FeHgTlF6 (P-31c) | r²SCAN+U | net magnetic moment: 0.00 μB per atom
YCa2Ba (P4/mmm) | DFT (r2SCAN) | net magnetic moment: 0.00 μB per atom
Mn3LuBa4O12 (R-3m) | r²SCAN+U | net magnetic moment: 0.10 μB per atom
MnRb3S3 (P21/c) | r²SCAN+rVV10 | net magnetic moment: 0.00 μB per atom
CrB2O4 (C2/c) | r²SCAN+U | net magnetic moment: 0.00 μB per atom
PuY2TlO8 (Cmmm) | DFT (r2SCAN) | net magnetic moment: 0.00 μB per atom
Gd2ZnPo2O14S2 (P-1) | DFT (r2SCAN) | net magnetic moment: 0.00 μB per atom
half-Heusler BiPdCe | r²SCAN+rVV10 | net magnetic moment: 0.00 μB per atom